Within PBEsol, In2Ga2As3N [Fmm2] is found to have a mean distance from As to its 4 nearest neighbours of 2.542 Å.
GaB5Sb2As4 [Cm] was studied in r2SCAN, where its mean distance from As to its 4 nearest neighbours equals 2.159 Å and its mean distance from Sb to its 4 nearest neighbours equals 2.318 Å.
Within r2SCAN, Cu6SbAsSe8 [Amm2] is found to have a mean distance from As to its 4 nearest neighbours of 2.481 Å.
InGa2Al3As2P4 [P1] was studied in PBEsol, where its mean distance from As to its 4 nearest neighbours equals 2.481 Å.